Computed values

an As vacancy near the interface of Al2O3 on As-terminated In0.5Ga0.5As(001), 3.8 Å into the In0.5Ga0.5As from interface 1, the upper As-terminated (001) face of In0.5Ga0.5As against Al2O3, at a site bonded to 2 Ga + 2 In
functional: TASK
remark: one site in one model; one charge is only metastable; the same calculation in HSE06 missed its lab check
transition level above valence band of In0.5Ga0.5As (+3/+2): -0.20 eV